{"compound": "hydroxylated monoclinic ZrO2(-111), with 4.5 bridging OH per nm²", "system": "C atom (bonded to H and 2 C; one of 4 alike) of intact adsorbed benzotriazole, coverage 0.75 per nm²", "method": "r²SCAN+rVV10", "remark": "at best metastable, as a reacted form is lower; a bond of the surface opens", "d(C–H) [Å]": 1.08, "shortest C–C bond length [Å]": 1.38, "length of the longest carbon–carbon bond [Å]": 1.40, "perpendicular height above the outermost heavy atom of the adsorbate-free substrate [Å]": 4.4}
{"compound": "(010)-oriented β-Ga₂O₃ with a hydroxylated surface (terminal OH: 5.8 × 10¹⁴ cm⁻², bridging OH: 5.8 × 10¹⁴ cm⁻²)", "system": "C atom (in C5H7O2; bonded to 3 H and C; 2.8 Å above the adsorbate-free surface's top heavy atom) of reacted acetylacetone (enol) (split into C5H7O2 (on Ga) and H (on O)), at a coverage of 0.73/nm²", "method": "r²SCAN+rVV10", "remark": "other products may be lower", "d(C–H) [Å]": 1.09, "carbon–carbon bond length [Å]": 1.50}
{"compound": "bare, distorted (100) surface of cubic TaN", "system": "C atom (bonded to 3 H and C; one of 2 alike) of intact adsorbed Ru(EtCp)2, at a coverage of 0.65/nm²", "method": "r²SCAN+rVV10", "remark": "the thin slab distorts; the surface is metastable, as it has a lower form; a lower magnetic state wasn't used; partly dissociated, with a bond stretched by over 18%; a bond of the surface opens", "d(C–H) [Å]": 1.09, "carbon–carbon bond length [Å]": 1.53, "perpendicular height above the outermost heavy atom of the adsorbate-free substrate [Å]": 4.4}
{"compound": "amorphous InGaZnO₄ bearing 6.9 OH groups per square nanometer", "system": "C atom (in C7H12NOZr; bonded to 3 H and N; one of 2 alike) of the adsorbed product of the step O-Zr(C5H5)(NMe2)2* + H2O → O-Zr(C5H5)(NMe2)(OH)* + HNMe2 (earlier: ZrCp(NMe2)3 binds at O-H and loses NMe2 as HNMe2), at a coverage of 0.86/nm²", "method": "r²SCAN+rVV10", "remark": "one small patch, and a learned potential made the glass; the surface is metastable, as it has a lower form; the product may have lower forms", "d(C–H) [Å]": 1.09, "d(C–N) [Å]": 1.48, "perpendicular height above the outermost heavy atom of the adsorbate-free substrate [Å]": 1.3}
{"compound": "hydroxylated hexagonal La2O3(0001), with 10.0 OH per nm²", "system": "C atom (in C6H17N2OZr; bonded to 3 H and C; one of 2 alike) of the adsorbed product of the step O-Zr(NEtMe)3* + H2O → O-Zr(NEtMe)2(OH)* + HNEtMe (earlier: Zr(NEtMe)4 binds at O-H and loses NEtMe as HNEtMe), coverage 0.83 per nm²", "method": "r²SCAN+rVV10", "remark": "one of several forms of this termination; the surface is metastable, as it has a lower form; the product may have lower forms", "d(C–H) [Å]": 1.09, "carbon–carbon bond length [Å]": 1.53, "perpendicular height above the outermost heavy atom of the adsorbate-free substrate [Å]": 4.0}
{"compound": "clean MgO(100) slab", "system": "C atom (bonded to 3 H and C; one of 2 alike) of intact adsorbed iPrOH, at a coverage of 0.71/nm²", "method": "r²SCAN+rVV10", "d(C–H) [Å]": 1.09, "carbon–carbon bond length [Å]": 1.51, "perpendicular height above the outermost heavy atom of the adsorbate-free substrate [Å]": 3.6}
{"compound": "bare bixbyite In2O3(111)", "system": "C atom (bonded to H and 2 O, and to O of the surface) of intact adsorbed HCOOH, coverage 0.56 per nm²", "method": "r²SCAN+rVV10", "remark": "at best metastable, as a reacted form is lower; a bond of the surface opens", "d(C–H) [Å]": 1.10, "d_min(C–O) [Å]": 1.41, "d_max(C–O) [Å]": 1.43, "adsorbate–surface C–O bond length [Å]": 1.36, "perpendicular height above the outermost heavy atom of the adsorbate-free substrate [Å]": 1.3}
{"compound": "a-SiO₂ with 2.1 OSiMe3/nm² and 2.1 OH/nm²", "system": "C atom (in C4H8O; bonded to H, O and C, and to C of the surface) of reacted butanal (turned into C5H11O (with CH3 from the slab, on Si)), at a coverage of 0.69/nm²", "method": "r²SCAN+rVV10", "remark": "one small patch, and a learned potential made the glass; the surface is metastable, as it has a lower form; other products may be lower", "d(C–H) [Å]": 1.10, "d(C–O) [Å]": 1.44, "carbon–carbon bond length [Å]": 1.52, "C–C bond length to the surface [Å]": 1.52, "perpendicular height above the outermost heavy atom of the adsorbate-free substrate [Å]": 0.6}